Calculated properties

With GFN1-xTB (tight binding), we obtain for zincblende Si₀.₅Ge₀.₅ a volume per atom of 23 Å3/atom.
With GGA-PBEsol, we obtain for Zn₄AgMn₃ (space group Cmmm, #65) (with the lattice vectors of Mn₃CuZn₄) a mean nearest-neighbor separation of 2.543 Å and an average distance from the Ag site to its 12 nearest neighbors of 2.642 Å.
With GGA-PBE, we obtain for cubic perovskite CdCsF₃ (uniaxial strain ε = +1.2% along [001]) a computed band-gap energy of 3.2 eV.
With GFN1-xTB (tight binding), we obtain for ordered Hf₀.₂₅Ti₀.₇₅O₂ (space group Cm, #8) ((001) biaxial strain, ε = +1.2%) a volume per atom of 11 Å3/atom.
Calculations on ZrMoN2 (space group R-3m) with PET-OMAD-S (machine-learned potential) yield a second-order elastic constant C44 of 201.6 GPa, a Poisson's ratio (Voigt–Reuss–Hill average) of 0.365, a vL (polycrystal) of 6.865 km/s, an isotropic aggregate VS of 3.162 km/s and a Debye temperature derived from elastic moduli of 481.2 K.
Calculations on VTi₂Ca₃O₉ (space group Cmcm, #63) with r²SCAN yield a magnetization M of 0.1 Bohr magnetons per atom.
Calculations on ordered Sc₀.₅In₀.₅N (space group P4/mmm, #123) with LDA (remark: doubtful) yield a mh* (harmonic average over directions) of 0.531 m_e.
Calculations on Ga3PAsSb (space group Cm) with PBE+D3(BJ) yield a computed band-gap energy of 0.0 eV.